Computed values

| crystal | symmetry | case | theory | remark | result |
|---|---|---|---|---|---|
| amorphous oxide with a metal composition of In:Ga:Zn = 1:3:2 | - | Ga atom (bonded to 4 O; 3.85 Å from the defect) at an O vacancy with one H 3.9 Å away (charge -1; as H on metal; the missing O was bonded to 2 Ga and 1 Zn; the metals nearest to the vacant site are Zn at 1.2 Å, Ga at 1.8 Å, Ga at 2.2 Å, Zn at 3.1 Å and Zn at 3.6 Å) | r2SCAN | not checked against measurements; a learned potential made the glass; metals trap two of the electrons, and in HSE06 such forms are almost never as stable as charge +1; includes a lasting rearrangement of the glass; without the cell's charged background, about 0.2 eV higher per unit of positive charge; with the core hole its sign may differ | initial-state ΔBE(Ga 1s) vs. the Ga mean in the defect-free film -0.19 eV; Ga 1s BE shift (initial state only, same atom, defective minus pristine) -0.18 eV |
| SiH3N(CH3)2/TaSi2(10-12) (Si termination, N(CH3)2 precoverage 3.9 nm⁻²) | - | slab area 1.53 × 10⁻¹⁴ cm² per cell | r²SCAN+rVV10//rev-vdW-DF2 | the same calculation in rev-vdW-DF2 missed its lab check on clean surfaces; an adsorbed state may be short-lived; it may split as it lands; it binds differently on the clean surface | change in adsorption energy relative to the clean surface (positive = weaker binding) 1.41 eV |
| Ruddlesden-Popper phase Ba5Hf4O13 | - | stress-free, space group Ccce, the ideal Ruddlesden-Popper cell's axes a ≤ b | LDA | the same calculation in r2SCAN+rVV10 missed its lab check; its symmetry isn't settled | soft TO mode frequency for E ∥ a 105 1/cm; b-axis soft-mode frequency 105 1/cm; soft-mode frequency (E ∥ c) 119 1/cm; soft-mode dielectric strength normalised to the sum over all polar phonons (E ∥ a) 0.23; fraction of the b-axis ionic permittivity due to the soft mode 0.23; relative weight of the soft mode in the phonon part of the permittivity (E ∥ c) 0.32 |
| zirconium dioxide | Pca2_1 | polar orthorhombic structure with a > c > b, pulled along [001], all other stress components relaxed to zero | r2SCAN | - | relative change in volume ΔV/V0 under 8.8% tensile strain 4.1 %; relative change in volume ΔV/V0 under 10% tensile strain 3.9 % |